First-principles data

| Formula | Theory | Number of electrons in occupied 4d states per Rh atom | Barycentre of the filled part of the Rh 4d band referenced to the Fermi energy [eV] | Number of electrons in occupied 3d states per Cu atom | Barycentre of the filled part of the Cu 3d band referenced to the Fermi energy [eV] | Number of electrons in occupied 3p states per Al atom | Barycentre of the filled part of the Al 3p band referenced to the Fermi energy [eV] |
|---|---|---|---|---|---|---|---|
| omega-RhCu2Al7 | r²SCAN | 8.5 | -3.92 | 9.7 | -4.31 | 2.2 | -4.21 |